Calculated properties

Crystal; System; Method; Remark; Isotropic ¹⁷⁵Lu hyperfine coupling a [MHz]; Axial ¹⁷⁵Lu hyperfine coupling b (A∥ = a + 2b) [MHz]
monoclinic HfO2; Lu(Hf)-Ta(Hf), charge -1, spin 1/2, about C1 symmetry, nucleus: Lu with 7 O at 2.15 to 2.35 Å, part of the defect, 3.3 Å from the atom with the most spin; DD-PBE0 on HSE06 geometries; the isotropic part lacks core polarization; 13.0; 0.70